First-principles data

a-InGaZnO4 (cooling rate 270 K/ps), O atom (bonded to 2 In and 1 Zn; 2.71 Å from the defect) at interstitial H (charge -1; as a hydroxyl; nearest metals Zn at 2.5 Å, In at 2.7 Å, Ga at 2.9 Å, In at 3.0 Å and In at 3.0 Å)
functional: HSE06 on r²SCAN geometries
remark: such values missed their lab check; a learned potential made the glass; it may ionize in a larger cell; metals trap two of the electrons, and in HSE06 such forms are almost never as stable as charge +1
¹⁷O NMR quadrupolar coupling parameter C_Q: 5.46 MHz